First-principles data

| Compound | Space group | System | Method | Theoretical band gap [eV] | expt. |
|---|---|---|---|---|---|
| In2O3 | R-3c | on the lattice of Ti2O3 | vdW-DF-C09 | 2.40 | unstrained In2O3 (Ia-3): band gap = 2.7 eV |